First-principles data

* Zr₃InC₂Sb in R3m: PBEsol bulk modulus B0 130 GPa
* Ca₂C₃ in C2/m: r2SCAN E_form -0.28 eV per atom
* Mo₃Sb(310) in Pm3̄n: PBEsol surface energy σ 2.08 J/m²
* layered LiCrO2 in R-3m, neutral O vacancy: r²SCAN+U total magnetic moment change ΔM upon vacancy formation 0.00 Bohr magnetons
* MgBeSi₂N₄ in Pc: HSE06 E_form -1.24 eV per atom
* Rb₈Al₈O₁₅(O₂) in P1: r2SCAN EST (hole) 1.38 eV, hole polaron level above the VBM 2.88 eV
* InAl₂N₃ in P4₂/mnm: r2SCAN magnetic moment per atom 0.00 μB/atom
* ScVOs₂(311) in Fm3̄m: r2SCAN workfunction 3.40 eV
* Ti₃H in P3̄m1: r2SCAN volume per atom 13.6 Å³ per atom
* Ti₇S₆ in P6₃/mmc: r²SCAN+D4 E_form -1.35 eV per atom
* Sb₅AsTe₃ in P3m1: r²SCAN+rVV10 E_form -0.06 eV per atom
* Ta22TlGa5SnC16 in R3m: r2SCAN D_calc 13.50 g cm⁻³, E_hull (compound itself excluded from the hull) 27 meV/atom, atomization energy per atom 7.64 eV per atom, density of states at the Fermi level 0.28 per eV per atom